DFT results

When (La, Sc) co-substituted perovskite CaTiO3 (2 La on Ca sites and 2 Sc on Ti sites per 8 formula units) (SG P1, 1 SQS cell, unstressed, pc axes a ≤ b ≤ c) is calculated with PBEsol (remark: not checked against measurements; the perovskite cell's tilts and polarity may come from its cation order; functionals disagree on how polar it is; includes local shifts around the defects), the mean polar displacement of Ti along a is 0.041 Å, the mean polar displacement of Ti along b is 0.001 Å and the mean polar displacement of Ti along c is 0.046 Å. We ran ωB97X-D3(BJ) on the reactant complex of the gas-phase reaction Hf(N(CH3)2)3Cp + SiH3NHSiH3 → Hf(N(SiH3)2)(N(CH3)2)2Cp + HN(CH3)2 (singlet; second reactant: a molecular model of an imide bridge; surface modeled: silicon nitride) and found that its H-N distance (bond that the reaction forms) is 2.04 Å and its H-N Mayer bond order (bond that the reaction forms) is 0.06.